DFT results

Within Meep, on r2SCAN+rVV10, In3SbTe2 (Immm) is found to have a wire-grid polarisation extinction ratio for 193 nm light of 14.1 dB and a WGP transmittance at 193 nm of 27 %. Within HSE06, wurtzite-derived Mg₂SbN₃ is found to have a calculated VBM–CBM gap of 2.77 eV.